Simulation summary

Formula; System; Functional; Remark; Result
reaction H2* + F* → HF* + H* on Si-terminated C49-TiSi2(021) (axes a < c < b); -; rev-vdW-DF2; not checked against measurements; reaction energy with each species adsorbed separately 0.72 eV
W(110) with 5.3 Cl/nm² on the terrace; etch step *WOCl2 + *Cl → WOCl3(g) (the W is an adatom, and takes Cl from the terrace), 1.13 nm² cell; RPBE//r2SCAN+rVV10; not checked against measurements; "ΔE_rxn (to adsorbed products) 0.43 eV; reaction energy to the most stable adsorbed product state found -0.03 eV"
the reaction SiCl2N(CH3)2* → N(CH3)2* + SiCl2* on Ru/Si-terminated CsCl-type RuSi(110); -; RPBE//rev-vdW-DF2; not checked against measurements; reaction energy with each species adsorbed separately 0.61 eV
SiH3Cl* → SiH3* + Cl* on the Si-terminated Mo3Si(110) surface; -; r2SCAN+rVV10//rev-vdW-DF2; not checked against measurements; reaction energy with each species adsorbed separately 0.09 eV
a-Si3N4 with 4.3 NH2/nm² and 4.3 NH/nm²; reaction NH2* + OctPO3H2 → C8H18O3P* + NH3 (OctPO3H2 = octylphosphonic acid), 2.33 nm² cell; optB88-vdW//r2SCAN+rVV10; "not checked against measurements; its edge-sharing tetrahedra may be unusually reactive; one patch of a glass that a learned potential made; other bonds change too; the slab has a lower form"; "ΔEr for forming the adsorbed products from the non-interacting reactants -2.27 eV; reaction energy including product desorption, relative to the separated reactants -1.46 eV; byproduct desorption energy, E_des 0.81 eV"
AlHI2* dissociation to AlHI* + I* on the RhAl(110) surface exposing both Al and Rh; -; RPBE//rev-vdW-DF2; "this method puts whole depositions too far uphill; a bond is so stretched that an adsorbate may be little more than its pieces"; reaction energy with each species adsorbed separately -0.75 eV
elementary step H2O2* + * → OOH* + H* on Rh(111); -; rev-vdW-DF2; "not checked against measurements; a bond is so stretched that an adsorbate may be little more than its pieces"; reaction energy with each species adsorbed separately -0.26 eV
Si0.5Ge0.5(100), with OH on each dimer's Si and H on its Ge, on alternate sides of the row; reaction O-H* + SiMe3(NMe2) → O-SiMe3* + HNMe2 (SiMe3(NMe2) = (dimethylamino)trimethylsilane), 1.22 nm² cell; optB88-vdW//r2SCAN+rVV10; "not checked against measurements; one random arrangement of the alloy"; "ΔEr for forming the adsorbed products from the non-interacting reactants -1.45 eV; reaction energy including product desorption, relative to the separated reactants -1.05 eV; byproduct desorption energy, E_des 0.40 eV"